Task: estimate the DFT (r2SCAN) result for intermetallic Gd4PtGa12 (Im-3m).
Answer: largest atomic moment 7.11 μB, magnetisation 0.00 T, size of the spin polarisation at Fermi level 0.0 % and lead of parallel spins over the best other order -23 meV per magnetic atom

Task: estimate the DFT (r2SCAN) result for the zirconium osmium hydride ZrOsH3 (Cmcm).
Answer: magnetic moment 0.00 μB/atom

Q: What does r2SCAN+rVV10 give for Lu2OCl (P-3m1)?
A: The volume is 21.7 Å³/atom.

Q: What does hybrid DFT (HSE06) give for ZrTiN2Cl2 (P21/m)?
A: The calculated least direct gap is 2.18 eV.

Task: estimate the DFT (r2SCAN) result for the magnesium ruthenium tin antimonide Mg2Ru5Sn2Sb (Cm).
Answer: formation energy -0.17 eV/atom

Q: What does DFT (r2SCAN) give for RbNi(CN)2Br (I4/mmm)?
A: The largest atomic moment is 1.58 μB, the magnetisation is 0.00 T and the lead of parallel spins over the best other order is -4 meV per magnetic atom.

Task: estimate the DFT (r2SCAN) result for the barium calcium gallium oxide BaCaGa4O8 (Imm2).
Answer: formation energy -2.47 eV/atom

Task: estimate the DFT (PBE) result for intermetallic SrGa3 (P63/mmc) (spin polarization neglected).
Answer: density 5.16 g/cm³, cohesive energy 2.75 eV/atom and states at Fermi level 0.48 per eV per atom